formula	symmetry	case	functional	result
Nb₅Mn₄Co	P4/mmm, #123	-	DFT (PBEsol)	reflectivity at 589 nm 67.01 %; real refractive index (589 nm) 4.746; absorption index k at 589 nm 4.952; real refractive index (193 nm) 0.799; absorption index k at 193 nm 2.844
Nb₃Al₂	P4/mbm, #127	at 10 GPa	DFT (PBEsol)	reflectivity at 589 nm 53.01 %; real refractive index (589 nm) 3.720; absorption index k at 589 nm 3.064; real refractive index (193 nm) 1.546; absorption index k at 193 nm 1.776
Zr2WSi2	P4/mbm	-	DFT (PBEsol)	reflectivity at 589 nm 50.46 %; real refractive index (589 nm) 3.538; absorption index k at 589 nm 2.824; real refractive index (193 nm) 2.402; absorption index k at 193 nm 2.327
PbGe₂Si₅	Pmm2, #25	at 4 GPa	r2SCAN+rVV10	reflectivity at 589 nm 42.67 %; real refractive index (193 nm) 0.970; absorption index k at 193 nm 2.760
MnFe4Pd4Ni	P4mm	-	DFT (r2SCAN)	reflectivity at 589 nm 59.80 %; absorption index k at 589 nm 3.652; real refractive index (193 nm) 1.019; absorption index k at 193 nm 1.848
Ru₃Co₂Al₅	R3̄m, #166	at 12 GPa	DFT (r2SCAN)	reflectivity at 589 nm 39.39 %; real refractive index (589 nm) 2.784; absorption index k at 589 nm 2.013; real refractive index (193 nm) 2.447; absorption index k at 193 nm 1.295
Mo2FeB2	P4/mbm	-	DFT (r2SCAN)	reflectivity at 589 nm 56.95 %; real refractive index (589 nm) 3.352; real refractive index (193 nm) 2.003
Hf₃S₂SeTe₃	R3, #146	-	r2SCAN+D3(BJ)	reflectivity at 589 nm 47.12 %; real refractive index (589 nm) 2.237; absorption index k at 589 nm 2.539; real refractive index (193 nm) 1.753; absorption index k at 193 nm 1.992